DFT results

| Crystal | Symmetry | Case | Theory | Remark | Result |
|---|---|---|---|---|---|
| beta-Ga2O3 | C2/m | Hf on Ga's site next to a vacancy of Ga, on the Ga site with 4 O neighbours at a mean 1.84 Å and the Ga site with 4 O neighbours at a mean 1.84 Å, net spin 2 μB at charge +2 and 1 μB at charge +1 | DD-r2SCAN | one charge is never the lowest (negative U); the pair isn't bound at some charges | (+2/+1) CTL above the VBM 1.98 eV; (+2/+1) CTL below the CBM 3.56 eV |
| additional molybdenum atom in the amorphous GeSe matrix | - | average of the lowest-energy sites of the cells | DD-PBE0 on r2SCAN geometries | not checked against measurements; a learned potential made the glass; charge or spin leaves the guest in some cells; an electronic state is unsure; inside a band | (+5/+4) CTL above the VBM -0.09 eV |
| Bi3SbTe6 | R-3m | interstitial Ru, an ordered alloy | r2SCAN+rVV10 with HSE06 band edges | a lower state may be missing; spin-orbit coupling matters here, and is left out; a charge may not be stable; less sure for a partly filled d or f shell; this method missed its lab check | (+1/0) CTL above the VBM 0.44 eV; (+1/0) CTL below the CBM 0.26 eV; (0/-2) CTL above the VBM 0.65 eV; (0/-2) CTL below the CBM 0.05 eV |
| WO₃ | #14 | platinum interstitial (Ptᵢ) | r2SCAN with HSE06 band edges | a lower state may be missing; spin-orbit coupling matters here, and is left out; less sure for a partly filled d or f shell; the host's gap is unsure | (+4/+2) CTL above the VBM 2.07 eV; (+4/+2) CTL below the CBM 1.03 eV |
| additional palladium atom in the amorphous Si₃N₄ matrix | - | average of the lowest-energy sites of the cells | DFT (r2SCAN) | not checked against measurements; a learned potential made the glass; the guest binds to a flaw of the glass in some cells; charge or spin leaves the guest in some cells | (0/-1) CTL above the VBM 2.28 eV |
| monoclinic ZrO₂ | #14 | silver substitutional on zirconium (AgZr), μ_tot(q = -1) = 0 μB, μ_tot(q = -2) = 1 μB | hybrid DFT (HSE06) | - | (-1/-2) CTL above the VBM 2.05 eV; (-1/-2) CTL below the CBM 3.24 eV |
| additional ruthenium atom in the amorphous TiSi₂O₆ matrix | - | average of the lowest-energy sites of the cells | DFT (r2SCAN) | not checked against measurements; a learned potential made the glass; charge or spin leaves the guest in some cells | (+2/+1) CTL above the VBM 2.27 eV; (+1/0) CTL above the VBM 2.73 eV |
| BiSbTe₃ | #10 | zirconium substitutional on antimony (ZrSb), atomically ordered alloy | HSE06 + a hydrogenic model with r2SCAN's band mass | an unsure finite-size correction; spin-orbit coupling matters here, and is left out; less sure for a partly filled d or f shell; this method missed its lab check | (+1/0) CTL above the VBM 0.63 eV; (+1/0) CTL below the CBM 0.00 eV |
| zinc-blende GaP | - | zirconium substitutional on gallium (ZrGa), most stable geometry for each charge state | DFT (r2SCAN) | not checked against measurements | (+1/0) CTL above the VBM 1.07 eV; ∂(ε(+1/0) − E_VBM)/∂P -7 meV/GPa; rate of change with pressure of EC − ET for the (+1/0) level -12 meV/GPa |
| m-HfO₂ | - | defect pair of a tungsten substitutional on hafnium and an oxygen vacancy (WHf–VO), at the O site with 4 Hf neighbors (average distance 2.20 Å), spin moment 2 μB in the +2 charge state and 1 μB in the +1 charge state, with the +2 charge state in a metastable structure | HISS | this method missed its lab check | (+2/+1) CTL above the VBM 3.77 eV; (+2/+1) CTL below the CBM 2.80 eV |
| B-Nb₂O₅ | - | gold substitutional on niobium (AuNb) | DD-RSH-CAM | spin-orbit coupling matters here, and is left out; less sure for a partly filled d or f shell | (+2/0) CTL above the VBM 2.01 eV; (+2/0) CTL below the CBM 2.81 eV; (0/-2) CTL above the VBM 2.20 eV; (0/-2) CTL below the CBM 2.62 eV; (-2/-3) CTL above the VBM 3.16 eV; (-2/-3) CTL below the CBM 1.66 eV |
| sphalerite-type CdTe | - | silicon interstitial (Siᵢ) | hybrid DFT (HSE06) | a charge may not be stable; a lower state may be missing; the guest may have taken a host atom's site; spin-orbit coupling matters here, and is left out; this method missed its lab check | (+4/+2) CTL above the VBM 0.06 eV; (+4/+2) CTL below the CBM 1.52 eV |
| CuAu-I ordered InGaAs2 | P-4m2 | Pd on Ga's site, an ordered alloy, in its lowest form at each charge | hybrid DFT (HSE06) | the spin is unsure; not checked against measurements | (0/-1) CTL above the VBM 0.35 eV; ∂(ε(0/-1) − E_VBM)/∂P 0 meV/GPa; rate of change with pressure of EC − ET for the (0/-1) level 104 meV/GPa |
| periclase (MgO) | - | rhenium substitutional on magnesium (ReMg), most stable geometry for each charge state | hybrid DFT (HSE06) | not checked against measurements | (+1/0) CTL above the VBM 4.62 eV; ∂(ε(+1/0) − E_VBM)/∂P -1 meV/GPa; rate of change with pressure of EC − ET for the (+1/0) level 66 meV/GPa |
| alpha-quartz SiO2 | P3221 | C on O's site next to interstitial K, net spin 1 μB at charge 0 and 0 μB at charge -1 | DFT (r2SCAN) | this method missed its lab check | (0/-1) CTL above the VBM 3.38 eV; (0/-1) CTL below the CBM 3.23 eV |
| Si₂CN₄ | #41 | antimony substitutional on carbon (SbC) | r2SCAN with HSE06 band edges + a polaron self-interaction correction | the host's gap may be too narrow; this method missed its lab check | (0/-1) CTL above the VBM 2.39 eV; (0/-1) CTL below the CBM 3.39 eV |
| cubic Sc₂O₃ | - | defect pair of a zirconium substitutional on scandium and a hydrogen interstitial (Zr(Sc)–Hᵢ), most stable geometry for each charge state | hybrid DFT (HSE06) | the pair may not be bound; not checked against measurements | (+2/0) CTL above the VBM 3.46 eV; ∂(ε(+2/0) − E_VBM)/∂P -3 meV/GPa; rate of change with pressure of EC − ET for the (+2/0) level 12 meV/GPa |
| additional antimony atom in the amorphous AlN matrix | - | average of the lowest-energy sites of the cells | DD-PBE0 on r2SCAN geometries | not checked against measurements; a learned potential made the glass | (+3/+2) CTL above the VBM 1.01 eV; (+2/+1) CTL above the VBM 1.19 eV; (+1/-1) CTL above the VBM 2.96 eV |
| Ta3N5 | Cmcm | vanadium (V, which isn't a vacancy) on Ta's site, on the 8f site with 6 N neighbours at a mean 2.09 Å | DD-RSH-CAM | less sure for a partly filled d or f shell; this method missed its lab check | (+4/+3) CTL above the VBM 0.62 eV; (+4/+3) CTL below the CBM 1.69 eV; (+3/0) CTL above the VBM 0.90 eV; (+3/0) CTL below the CBM 1.41 eV; (0/-1) CTL above the VBM 1.13 eV; (0/-1) CTL below the CBM 1.18 eV |
| ZnTe | #216 | zinc vacancy (VZn), most stable geometry for each charge state | HSEsol | not checked against measurements | (-1/-2) CTL above the VBM 0.42 eV; ∂(ε(-1/-2) − E_VBM)/∂P 2 meV/GPa; rate of change with pressure of EC − ET for the (-1/-2) level 100 meV/GPa |
| cassiterite (SnO₂) | - | defect pair of a gallium substitutional on tin and a niobium substitutional on tin (GaSn–NbSn), most stable geometry for each charge state | hybrid DFT (HSE06) | not checked against measurements | (+1/0) CTL above the VBM 0.34 eV; ∂(ε(+1/0) − E_VBM)/∂P -9 meV/GPa; rate of change with pressure of EC − ET for the (+1/0) level 65 meV/GPa |
| InGaZnO4 | P2/m | Zn on Ga's site next to a vacancy of Ga, with its cations ordered, net spin 4 μB at charge +2 and 3 μB at charge +1 | hybrid DFT (HSE06) | the same atoms are lower as another defect | (+2/+1) CTL above the VBM 0.16 eV; (+2/+1) CTL below the CBM 2.86 eV |
| additional nickel atom in the amorphous MgSiO₃ matrix | - | average of the lowest-energy sites of the cells | HSE06 on r2SCAN geometries | not checked against measurements; a learned potential made the glass | (+2/+1) CTL above the VBM 2.54 eV; (+1/-1) CTL above the VBM 4.27 eV |
| rhombohedral perovskite LaAlO₃ | - | niobium substitutional on lanthanum (NbLa) | r2SCAN with HSE06 band edges | less sure for a partly filled d or f shell; r2SCAN misplaces the host's 4f levels; the host's gap may be too narrow | (+2/+1) CTL above the VBM 2.80 eV; (+2/+1) CTL below the CBM 2.52 eV; (+1/0) CTL above the VBM 3.42 eV; (+1/0) CTL below the CBM 1.90 eV; (0/-1) CTL above the VBM 4.90 eV; (0/-1) CTL below the CBM 0.42 eV |